DFT results

We ran r2SCAN meta-GGA on Mo1 O6 Sc2 in P2/c and found that its V/N is 10.8 Å³/atom.